First-principles data

Formula, System, Functional, Remark, Result
an α-In2Se3-type monolayer of GaInSSe2 (Se-Ga-S-In-Se from the bottom), "relaxed from a polar start, fourfold metal below and sixfold above", r2SCAN+rVV10, -, a 3.876 angstrom
bare α-Al2O3(1-102), "C atom (bonded to 2 H, C and S) of intact adsorbed EtSH, coverage 0.82 per nm²", HSE06 ΔSCF on r2SCAN+rVV10 geometries, "not checked against measurements; at best metastable, as a reacted form is lower", "C 1s CLS relative to C bonded to 2 H, C and S in gas-phase ethanethiol -0.15 eV"